Calculated properties

DFT-HSE06 run on Au2LiNaPb2Te4 [P2], -3% uniaxial strain along [100] (remark: without LO-TO splitting) finished: highest-frequency Γ mode without LO–TO splitting = 217 cm-1
rVV10 run on YBrCl2 [P1] (remark: doubtful: it relaxed to a cell whose proportions differ from the given one's by over 8%; without LO-TO splitting) finished: highest-frequency Γ mode without LO–TO splitting = 261 cm-1
rVV10 run on Ti3S4Te2 [P-3m1] finished: density of states within about 0.2 eV of the Fermi energy = 0.435 states/eV per atom, VRH shear modulus G = 21.34 GPa, Hill-averaged Young's modulus = 53.84 GPa, C11 = 104.8 GPa, C12 = 28.62 GPa, C13 = 14.34 GPa
MACE-MPA-0 (machine-learned potential) run on RuCoPbO6 [P312], at 8 GPa finished: average volume per atom = 11.5 A^3/atom
DFT-PBEsol run on CuNi4Sc [F-43m], at 4 GPa finished: wavenumber of the lowest-lying optical phonon at the Brillouin zone centre (negative if imaginary) = 116.9 cm-1
HISS+SOC run on Al4CuTi [Cmmm] finished: average volume per atom = 18.0 A^3/atom
DFT-r2SCAN run on Cs2TlTaSe4 [I-42m] finished: average volume per atom = 37.8 A^3/atom
optB88-vdW run on AgGaHg2 [R3m] finished: density of states within about 0.2 eV of the Fermi energy = 0.305 states/eV per atom, Fermi velocity averaged over the Fermi surface = 8.764 10⁵ m/s